Computed values

At the r2SCAN meta-GGA level, NiAs2 (Pnnm) (on the lattice of CuAs2) shows a density of states within about 0.2 eV of the Fermi level of 0.450 states/eV per atom.
According to rev-vdW-DF2, tetragonal CuGaSeTe (I4mm) has a density of states within about 0.2 eV of the Fermi level of 0.454 states/eV per atom and a mean Fermi velocity of 6.719 10⁵ m/s.